Simulation summary

mBEEF predicts that Au at the Mg position in monoclinic MgZn3SSe3 [Cm] (1 in 4) (remark: doubtful: the moment doesn't fit the electron count, so bands are partly filled on this k-mesh) has a cell spin magnetic moment of 0.554 μB and a maximum spin magnetic moment on a single atom of 0.144 μB.

HSEsol predicts that a two-dimensional (2D) nanosheet of monoclinic InClBr2 [C2] (1 layer) has an ionization energy of 8.35 eV.

PET-OMat-S (machine-learned potential) gives neutral Se on the Ge site in tetragonal GeSe2 [I-42d] (30-atom cell, Ge-rich) an energy of formation of 2.51 eV.

r²SCAN predicts that a neutral In monovacancy in cubic NbMn4In [F-43m] (24-atom cell) has an avg. 1NN radial relaxation around the defect (+ outward, − inward) of 0.002 Å and a maximum atomic displacement in the host lattice of 0.047 Å.

r2SCAN+rVV10 predicts that a neutral Ti-on-Rh antisite (site 1 of 2) in Ti2FeRh2CuAl2 [P-4m2] (32-atom cell) has a DOS near EF (about ±0.4 eV) of 0.434 states/eV per atom, a spin polarisation in the vicinity of the Fermi level of -11.64 %, a cell spin magnetic moment of 3.166 μB and a maximum spin magnetic moment on a single atom of 1.345 μB.

r²SCAN predicts that hexagonal HfOsAs [P-62m] has a DOS near EF (about ±0.2 eV) of 0.534 states/eV per atom.

HISS predicts that the (010) surface of Ag2SiSeTe2 [Cmc21] (11.1 Å film) has a theoretical lowest direct bandgap of 1.956 eV.

r²SCAN gives neutral As on the In site (next to 3 As and 1 P) in hexagonal In3P2As [P63mc] (36-atom cell) a cell spin magnetic moment of 0.000 μB and a maximum spin magnetic moment on a single atom of 0.000 μB.

r²SCAN predicts that the (010) facet of monoclinic MgCdTe2 [Cm] (11.4 Å film) has a γ_surf of 0.33 J/m².

r²SCAN predicts that Cs3H2F [Immm] has a bulk elastic modulus of 14 GPa.

SOGGA11 gives S at the N position (site 4 of 4) in orthorhombic Ti5VN3 [Cmmm] (1 in 12) a DOS near EF (about ±0.4 eV) of 0.624 states/eV per atom.

HSE06 gives Pb substituting for Mo in Zr2MoRh [P4/mmm] (1 in 8) (remark: doubtful: it includes the strain energy of another functional's geometry) a substitution energy of -0.28 eV.

PBEsol predicts that rhombohedral Ba2InGa3O8 [R-3m] has a ΘD (elastic) of 268.9 K.

HISS predicts that a (010)-oriented film of La2OS2 (about 8 Å thick (on the ordered crystal's own axes), with Se for the outermost S) has an ionization energy of 5.55 eV.

HSE06 predicts that S at the I position in orthorhombic CsH2I [Pmmn] (1 in 8) has a theoretical widest band gap in the vicinity of the Fermi level of 2.844 eV, a theoretical energy gap between occupied and unoccupied states of 1.959 eV, a cell spin magnetic moment of 1 μB and a maximum spin magnetic moment on a single atom of 0.511 μB.

HSE06 gives a neutral Sn-on-S antisite (site 3 of 7) in Pb4Sn3S7 [Imm2] (28-atom cell, from the pure elements) (remark: doubtful: it includes the strain energy of another functional's geometry) an energy of formation of 2.77 eV.